First-principles data

* LuB2C [Pbam], Ge substituting for C (GeC), 1 in every 8 substituted: r²SCAN substitution energy 3.9 eV
* ordered In0.6Ga0.4N [Cm], Si substituting for N (SiN) (site 2 of 5), 1 in every 15 substituted: HSE06 (remark: doubtful: a hybrid seldom loses a moment, so this one has probably kept a false state from its start) net spin moment of the cell 0.001 μB, largest spin moment on one atom 0.000 μB
* NaLa2TaO6 [R3]: GGA-PBEsol lattice constant a 5.826 Å, lattice constant c 14.32 Å
* TiPt5P [P4/mmm], neutral Ti antisite on the P site (TiP), relative to the pure elements, supercell of 28 atoms: r²SCAN formation energy -0.7 eV
* chalcopyrite-type zinc silicon diphosphide, Sc substituting for Zn (ScZn), 1 in every 8 substituted: DD-r²SCANH (remark: doubtful: the moment doesn't fit the electron count, so bands are partly filled on this k-mesh) theoretical widest gap near the Fermi level 1.494 eV, theoretical gap between filled and empty levels 0.000 eV, net spin moment of the cell 0.749 μB, largest spin moment on one atom 0.289 μB; vs lab value: undoped ZnSiP2 (chalcopyrite, I-42d): band gap 2.1 eV
* CsFe2S3 [C2/m]: TASK theoretical widest gap near the Fermi level 1.352 eV, theoretical gap between filled and empty levels 1.352 eV
* CaLa2CSn [P2/m], Si substituting for Sn, 1 in 6: r²SCAN+SOC density of states within about 0.4 eV of the Fermi level 0.288 states/eV per atom
* gadolinium sulfofluoride [P4/nmm], neutral interstitial F (F_i), supercell size: 24 atoms: Hartree-Fock net spin moment of the cell 57 μB, largest spin moment on one atom 7.072 μB